Calculated properties

## AmV(PO$_{4}$)$_{2}$ in C2/m, monoclinic
r2SCAN+U results
effective mass m$_{n}$* for electrons 2° away from the c axis: 30 mₑ
conduction-band effective mass 2° off the bc-plane normal: 35 mₑ

## Na$_{3}$LaEr$_{2}$S$_{6}$ in C2/m, monoclinic
r2SCAN results
Er–S nearest-neighbor distance: 2.73 Å
Na–S nearest-neighbor distance: 2.85 Å
La–S nearest-neighbor distance: 2.86 Å

## SrBiO(BO3) in C2/m
r2SCAN shifted to the HSE06 gap results
E$_{onset}$ (direct absorption, α = 1/μm): 4.46 eV
calculated offset of the absorption onset above the band gap: 0.47 eV
E$_{onset}$ (direct absorption, α = 10/μm): 4.80 eV
α$_{direct}$ at λ = 589 nm: 0.00 per μm
ideal solar cell efficiency for a 0.5 μm thick absorber with direct absorption only: 0.0 %

## Cu$_{2}$MgSiSe$_{2}$S$_{2}$ in Fmm2, orthorhombic
r2SCAN results
ΔE(VB1–VB2): 0.00 eV